Ni2Al3 (space group P-3m1), dissolved Pd, rich limits set by the pure elements or spontaneous vacancies, ignoring other compounds by DFT-r2SCAN (remark: this method missed its lab check; this route is in doubt) -> activation energy for Ni-vacancy-mediated diffusion at equilibrium under Ni-rich conditions, referenced to the most stable site 4.69 eV, Ni-rich equilibrium activation enthalpy of diffusion via V_Al, with its most stable site as the zero of energy 3.19 eV, Al-rich equilibrium activation enthalpy of diffusion via V_Ni, with its most stable site as the zero of energy 3.10 eV, activation energy for Al-vacancy-mediated diffusion at equilibrium under Al-rich conditions, referenced to the most stable site 6.92 eV
cubic NiAl (space group Pm-3m), Os dissolved, chemical-potential range limited by precipitation of the pure elements or by vacancies forming spontaneously, without other compounds as competing phases by optB86b-vdW on r2SCAN geometries (remark: the same calculation in r2SCAN missed its lab check) -> activation energy for Ni-vacancy-mediated diffusion at equilibrium under Ni-rich conditions, referenced to the most stable site 4.67 eV, Al-rich equilibrium activation enthalpy of diffusion via V_Ni, with its most stable site as the zero of energy 3.61 eV